According to r²SCAN+rVV10, the 3-cation-layer rutile (P42/mnm) GeO$_2$(110) slab in vacuum (clean surface) (remark: not checked against measurements) has a surface energy (mean of both faces) of 1.53 J/m², an excess energy over the rutile-type (P42/mnm) bulk crystal of 570.9 meV per cation and an unsigned vacuum potential jump ΔV$_{vac}$ between opposite faces of 0.00 eV.
At the r²SCAN+rVV10 level, a free-standing (100) slab of polar orthorhombic (Pca21) ZrO$_2$ with 12 cation layers (polar axis: c, adsorbates: none) (remark: not checked against measurements) shows a surface energy (mean of both faces) of 1.77 J/m², a total energy relative to the bulk m-phase (P21/c) of 272.3 meV per cation, an energy of the parent bulk crystal relative to the bulk monoclinic (P21/c) phase of 34.8 meV per cation and an unsigned vacuum potential jump ΔV$_{vac}$ between opposite faces of 0.00 eV.
At the HSE06 on r²SCAN+rVV10 geometries level, a free-standing (100) slab of polar orthorhombic (Pca21) Hf$_{0.5}$Zr$_{0.5}$O$_2$ with 6 cation layers (polar axis along c, alternating Hf/Zr layers, 1 extra O per 26 Å² on each face, bound as peroxide) (remark: not checked against measurements) shows a surface energy (mean of both faces, relative to the crystal and free O2 at 0 K) of 1.60 J/m², an excess energy over the bulk monoclinic (P21/c) polymorph and free O$_2$ molecules at 0 K of 491.8 meV per cation, an energy of the parent bulk crystal relative to the bulk monoclinic (P21/c) phase of 66.5 meV per cation, an energy change on O$_2$ uptake by the bare film to form peroxide, per oxygen atom added (negative if favored) of 0.246 eV, a ΔE$_{vac}$ (P+ surface minus P− surface) of -0.19 eV and an ionization energy shift with respect to the bare film (referenced to the bulk band edge, average of both faces) of -0.13 eV.
At the one-shot HSE06 on r²SCAN+rVV10 orbitals and geometries level, a free-standing (110) film of 7 cation layers cut from zinc blende (F-43m) ZnO (indices based on a 4.5 × 4.5 × 4.5 Å unit cell, bare surfaces) (remark: not checked against measurements) shows a surface energy (mean of both faces) of 1.03 J/m², an E − E$_{bulk}$(wurtzite, P63mc) of 290.8 meV per cation and an energy of the crystal that it was cut from relative to the bulk wurtzite (P63mc) phase of 22.6 meV per cation.
At the r²SCAN on r²SCAN+rVV10 geometries level, an isolated AlN(11-20) slab of 5 cation planes built from the P6_3mc wurtzite phase (clean surface) (remark: not checked against measurements) shows a surface energy (mean of both faces) of 2.55 J/m², an E − E$_{bulk}$(wurtzite, P63mc) of 849.5 meV per cation and an unsigned vacuum potential jump ΔV$_{vac}$ between opposite faces of 0.00 eV.
At the r²SCAN on r²SCAN+rVV10 geometries level, the 3-cation-layer rutile (P42/mnm) TiO$_2$(110) slab in vacuum (clean surface) (remark: not checked against measurements) shows a surface energy (mean of both faces) of 0.95 J/m² and an unsigned vacuum potential jump ΔV$_{vac}$ between opposite faces of 0.00 eV.
At the RPBE//rev-vdW-DF2 level, orthorhombic Ni$_2$Si(111) (space group #62) (outer planes as cut: Si/Si/Ni/Ni at depths of 0.0/0.2/0.8/0.9 Å, axes: 5.0 × 3.7 × 7.0 Å) (remark: not checked against measurements) shows a surface energy (at mid-range chemical potentials) of 1.86 J/m².
At the HSE06 on r²SCAN+rVV10 geometries level, an isolated slab with 6 metal-atom layers built from bulk P42/nmc HfO$_2$ in the (110) orientation (3.6 x 3.6 x 5.2 Å reference cell for hkl, uncovered surfaces, symmetry kept fixed) (remark: not checked against measurements; keeps its phase only while its symmetry is held) shows a surface energy (mean of both faces) of 1.86 J/m², a total energy relative to the bulk m-phase (P21/c) of 658.4 meV per cation and an unsigned vacuum potential jump ΔV$_{vac}$ between opposite faces of 0.00 eV.
According to optB88-vdW//rev-vdW-DF2, monoclinic CuAl(110) (space group #12) (outer planes as cut: Cu/Cu/Cu/Al at depths of 0.0/0.4/0.8/1.0 Å, axes: 12.1 × 4.1 × 6.9 Å) (remark: not checked against measurements) has a surface energy (at mid-range chemical potentials) of 1.80 J/m².
According to r²SCAN+rVV10//rev-vdW-DF2, orthorhombic IrSi(201) (space group #62) (outer planes as cut: Ir/IrSi/IrSi/Ir at depths of 0.0/0.2/1.2/1.5 Å, axes: 5.6 × 3.3 × 6.3 Å) (remark: not checked against measurements) has a surface energy (at mid-range chemical potentials) of 3.24 J/m².
According to PBEsol on r²SCAN+rVV10 geometries, a free-standing (100) film of 2 cation layers cut from body-centred tetragonal (P42/mnm) GaN (indices based on a 5.5 × 5.5 × 3.2 Å unit cell, bare surfaces) (remark: not checked against measurements) has a surface energy (mean of both faces) of 1.07 J/m², an E − E$_{bulk}$(wurtzite, P63mc) of 698.4 meV per cation, an energy of the crystal that it was cut from relative to the bulk wurtzite (P63mc) phase of 114.1 meV per cation and an unsigned vacuum potential jump ΔV$_{vac}$ between opposite faces of 0.00 eV.
According to DFT (PBEsol), CoSi$_2$(153) (fluorite structure, unreconstructed, stoichiometric, vicinal to (111), terraces terminated by a complete Si-Co-Si trilayer, second most stable edge termination in PBEsol at mid-range chemical potentials, lowest-coordinated atom 5-fold Si) (remark: not checked against measurements) has a surface energy of 2.27 J/m².
According to r²SCAN+rVV10//rev-vdW-DF2, tetragonal CuAl$_2$(100) (space group #140) (outer planes as cut: Al2/Cu2/Al2/Al2 at depths of 0.0/1.0/1.9/3.0 Å, axes: 6.0 × 6.0 × 4.9 Å) (remark: not checked against measurements; in this method the crystal is unstable against its neighbouring phases) has a surface energy of 1.65 J/m².
According to r²SCAN+rVV10 on rescaled PBEsol geometries, NiSi$_2$(132) (fluorite-type, no reconstruction, stepped surface with (111) terraces ending in a full Si-Ni-Si layer, edge termination ranked second in stability by PBEsol at the midpoint of the chemical potential range, minimum coordination number 5 (on Si), 1 extra Si atom per period with respect to the crystal and its terraces) (remark: not checked against measurements) has a surface energy (chemical potentials midway between the pure elements' limits) of 1.65 J/m².
At the optB88-vdW//rev-vdW-DF2 level, the (210) surface of RuAl (space group Pm-3m) (outer planes as cut: Ru/Al/Ru/Al at depths of 0.0/0.7/1.3/2.0 Å) (remark: not checked against measurements) shows a surface energy (at mid-range chemical potentials) of 3.04 J/m².
At the r²SCAN on r²SCAN+rVV10 geometries level, a freestanding SnO$_2$ thin film with (110) surfaces and 4 cation layers derived from the orthorhombic α-PbO$_2$-type structure (Pbcn) (indices based on a 4.7 × 5.7 × 5.2 Å unit cell, bare surfaces) (remark: not checked against measurements) shows a surface energy (mean of both faces) of 1.51 J/m², an excess energy over the rutile-type (P42/mnm) bulk crystal of 506.7 meV per cation, a parent-crystal energy referenced to the bulk P42/mnm rutile phase of 50.4 meV per cation and an unsigned vacuum potential jump ΔV$_{vac}$ between opposite faces of 0.01 eV.